With r2SCAN meta-GGA, we obtain for an interstitial F atom in cubic platinum dialuminide (No. 225) (p(HF) = p(H2) = 1 bar, assuming no compound formation) (remark: not checked against measurements; the lowest interstitial has a host atom off its site, which may take a high barrier to reach; in the undisturbed crystal it would dissolve less, bind to vacancies more strongly and perhaps move faster) a log₁₀ solubility of F (F/host atomic ratio) at 100 °C of -8.3, a log₁₀ solubility of F (F/host atomic ratio) at 400 °C of -6.1 and a log₁₀ solubility of F (F/host atomic ratio) at 800 °C of -5.0.